{"formula": "acetic acid adsorbed on clean Re(0001)", "case": "adsorbed as the whole molecule, 0.95 per square nanometre", "xc": "vdW-DF2", "remark": "at best metastable, as a reacted form is lower in r2SCAN+rVV10", "length of the shortest adsorbate-to-surface O-Re bond [Å]": 2.32}